{"formula": "MgAgPdAl2", "sg": "P-1", "xc": "MACE-MPA-0 (machine-learned potential)", "compression modulus [GPa]": 74}
{"formula": "cubic NiRh₃Al₈", "sg": "Pm-3m", "xc": "MACE-MPA-0 (machine-learned potential)", "compression modulus [GPa]": 111}
{"formula": "orthorhombic K₄Ag₂Au₂Se₃S", "sg": "Imm2", "xc": "MACE-MPA-0 (machine-learned potential)", "compression modulus [GPa]": 32}
{"formula": "SrAuAg2", "sg": "R3m", "xc": "PET-OMat-S (machine-learned potential)", "compression modulus [GPa]": 42}
{"formula": "monoclinic Ba₆PtS₅", "sg": "C2/m", "xc": "DFT-PBEsol", "compression modulus [GPa]": 46}
{"formula": "tetragonal ordered Ba₀.₅Sr₀.₅O", "sg": "P4/mmm", "xc": "DFT (r2SCAN)", "compression modulus [GPa]": 83}
{"formula": "Ti2TaGe2", "sg": "P4/mbm", "xc": "PET-OMat-S (machine-learned potential)", "compression modulus [GPa]": 150}
{"formula": "tetragonal Ra₂SH₂", "sg": "I4/mmm", "xc": "vdW-DF2", "compression modulus [GPa]": 33}
{"formula": "monoclinic AgInTeSe", "sg": "Pc", "xc": "PET-OMat-S (machine-learned potential)", "compression modulus [GPa]": 39}
{"formula": "monoclinic FeCu₂Co₂Pt₄", "sg": "Cm", "xc": "MACE-MPA-0 (machine-learned potential)", "compression modulus [GPa]": 199}
{"formula": "orthorhombic CaMgN₁₂", "sg": "F222", "xc": "DFT-PBEsol", "compression modulus [GPa]": 57}
{"formula": "tetragonal Mg₂LaInSi", "sg": "I4mm", "xc": "DFT-PBEsol", "compression modulus [GPa]": 60}
{"formula": "rhombohedral Zn₄Cu₃Ag", "sg": "R-3m", "xc": "DFT (r2SCAN)", "compression modulus [GPa]": 123}
{"formula": "tetragonal Co₂NbGe₂", "sg": "I4/mmm", "xc": "DFT (r2SCAN)", "compression modulus [GPa]": 194}
{"formula": "SrNi2Ga2", "sg": "Fddd", "xc": "PET-OMat-S (machine-learned potential)", "compression modulus [GPa]": 65}
{"formula": "TaMo6", "sg": "R-3m", "xc": "EAM (force field)", "compression modulus [GPa]": 258}
{"formula": "La3FeAl3Si2", "sg": "P-62m", "xc": "DFT-PBEsol", "compression modulus [GPa]": 81}
{"formula": "monoclinic FeBi₂SnO₆", "sg": "P2₁/c", "xc": "DFT-PBEsol", "compression modulus [GPa]": 152}
{"formula": "orthorhombic Ti₃CoIr₂Rh₃Al₃", "sg": "Imm2", "xc": "MACE-MPA-0 (machine-learned potential)", "remark": "doubtful: it relaxed to a cell whose proportions differ from the given one's by over 8%", "compression modulus [GPa]": 216}
{"formula": "rhombohedral Pb₂ZrSnO₆", "sg": "R3", "xc": "DFT-PBEsol", "compression modulus [GPa]": 127}
{"formula": "tetragonal ordered Ta₅Ge₂.₅Si₀.₅", "sg": "I422", "xc": "PET-OMat-S (machine-learned potential)", "compression modulus [GPa]": 199}
{"formula": "tetragonal Zr₃Ge₂", "sg": "P4/mbm", "xc": "PET-OMat-S (machine-learned potential)", "compression modulus [GPa]": 118}
{"formula": "SiBiTe3", "sg": "P-31m", "xc": "MACE-MPA-0+D3(BJ) (machine-learned potential)", "compression modulus [GPa]": 32}
{"formula": "triclinic Ta₄Pd", "sg": "P-1", "xc": "DFT (r2SCAN)", "compression modulus [GPa]": 207}